First-principles data

hcp Pd (P63/mmc) by PW91 => transverse speed of sound in a polycrystal 1.834 km/s, elastic Debye temperature 248.4 K; vs observed: Pd (fcc, Fm-3m): transverse speed of sound 1900 m/s; Pd (phase not stated): Debye temperature 275 K (calorimetric, at T about half the Debye temperature)